- NbP2O7 [Pca21]: r2SCAN electron effective mass along b 2.0 m0, effective electron mass in the c direction 2.4 m0, electron effective mass m$_e$* along the a direction 6.6 m0
- CuBiAgF$_6$ [C2/c]: r2SCAN atomic volume 15.2 Å^3/atom
- C14H4N4F6 [P-1]: r²SCAN+rVV10 shifted to the HSE06 gap photon energy hν at the 1 per micron onset of direct absorption 3.75 eV, calculated optical absorption onset relative to E$_g$ 0.38 eV, photon energy hν at the 10 per micron onset of direct absorption 3.87 eV, absorption coefficient at 589 nm from direct transitions 0.00 per μm, ideal solar cell efficiency η (thickness L = 0.5 μm, direct absorption) 0.9 %
- Tm4PbPo4 [C2/m]: r²SCAN+rVV10 atomic volume 32.7 Å^3/atom
- MgSrRbBr$_5$ [C2/c]: r²SCAN with spin–orbit coupling r2SCAN band gap with spin-orbit coupling 4.87 eV
- PbNpO$_8$Te$_2$ [C2/m]: r²SCAN+rVV10 shifted to the HSE06 gap 589 nm refractive index along an indicatrix axis inclined at 49° to a 2.08, n$_b$(589 nm) 2.15, index of refraction at 589 nm for light polarized 28° from the c-axis 2.23
- Ba3In2Sn4 [C2/m]: r2SCAN (remark: metallic, and in good metals electrons carry most of the heat) ratio of bulk to shear moduli (K/G) 1.72, longitudinal sound velocity 3.25 km s⁻¹, shear wave velocity 1.86 km s⁻¹, v$_m$ 2.06 km s⁻¹, Debye temperature 189 K, κ$_L$,min 0.37 W/(m K)
- C$_6$H$_6$BrCuNO$_4$ [P2$_1$/c]: r²SCAN+rVV10 hole effective mass at 13° from the a axis 9.3 m0, hole eff. mass (b direction) 15 m0, m$_h$* (13° from c*) 22 m0
- CaLa2ScBi4 [P2/m]: r²SCAN+rVV10 average Bader volume of Ca 15.0 Å³, average Bader volume of La 25.0 Å³, average Bader volume of Sc 13.8 Å³, average Bader volume of Bi 46.5 Å³
- PtPd$_6$Mn [Fm$\bar{3}$m]: r2SCAN (remark: metallic, and in good metals electrons carry most of the heat) ratio of bulk to shear moduli (K/G) 2.88, longitudinal sound velocity 4.71 km s⁻¹, shear wave velocity 2.29 km s⁻¹, v$_m$ 2.57 km s⁻¹, Debye temperature 311 K, κ$_L$,min 0.85 W/(m K)
- AlGaCdS$_4$ [I$\bar{4}$]: r2SCAN Cd 4d electron count per atom (filled states) 10, VBM-referenced center of mass of the occupied Cd 4d partial DOS -7.29 eV, Ga 4s electron count per atom (filled states) 0.9, VBM-referenced center of mass of the occupied Ga 4s partial DOS -7.15 eV, Ga 4p electron count per atom (filled states) 1.7, Al 3p electron count per atom (filled states) 1.6
- YMgGe [I4/mmm]: r2SCAN (remark: metallic, and in good metals electrons carry most of the heat) ratio of bulk to shear moduli (K/G) 1.27, longitudinal sound velocity 5.60 km s⁻¹, shear wave velocity 3.47 km s⁻¹, v$_m$ 3.82 km s⁻¹, Debye temperature 405 K, κ$_L$,min 0.88 W/(m K)
- CoAs$_2$F$_{12}$ [P$\bar{1}$]: r²SCAN+U+rVV10 average Bader volume of Co 9.2 Å³, average Bader volume of As 5.1 Å³, average Bader volume of F 13.1 Å³
- Rh$_2$FeMg [P4/mmm]: r2SCAN μ$_{0M}$ 0.94 T, P(E$_F$) 2 %
- MnAs$_2$F$_{12}$ [I$\bar{4}$2d]: r²SCAN+U shifted to the HSE06 gap n(0) 1.41, clamped-ion dielectric permittivity ε(∞) 1.98, index of refraction at 589 nm 1.41, zero-frequency electronic birefringence Δn(0) 0.007, double refraction for 589 nm light 0.007, Abbe number 82
- La2CuCoO6 [R-3]: HSE06 max. abs. magnetic moment per Co atom (within atomic spheres) 2.97 Bohr magnetons, max. abs. magnetic moment per Cu atom (within atomic spheres) 1.01 Bohr magnetons